Computed values

At the r²SCAN level, YbBiO2I [P21/m] shows a theoretical band gap of 0.1 eV.
According to HSE06, Cs2SBr6 [Fm-3m] has a theoretical band gap of 2.2 eV.
At the r²SCAN level, RuLi2NaH5 [Immm] shows a theoretical band gap of 1.0 eV.
According to HSE06, Mo2ZnO7 [P21] has a theoretical band gap of 4.8 eV.
At the HSE06 level, HgAgBr2Cl [P21/m] shows a theoretical band gap of 1.8 eV.
According to HSE06, NbSr2N3 [C2/c] has a theoretical band gap of 3.4 eV.
According to HSE06, Nb4SnBa6O18 [R-3m] has a theoretical band gap of 4.8 eV.
According to HSE06, YCaLi2F8 [I-4] has a theoretical band gap of 0.0 eV.
According to HSE06, ordered BaIn0.5Ga1.5Ge2 [P-4m2] has a theoretical band gap of 0.0 eV.
At the HSE06 level, Na3Y3HfSe8 [R-3m] shows a theoretical band gap of 2.3 eV.
At the r2SCAN+U level, MgMn2Fe2P4O16 [Pm] shows a theoretical band gap of 0.0 eV.
According to HSE06, C15H17AgN2O2S [P-1] has a theoretical band gap of 4.0 eV.